First-principles data

Task: estimate the HSE06@PBE result for Cd$_{5}$BeS$_{5}$Se in Cm, #8.
Answer: calculated band gap 2.08 eV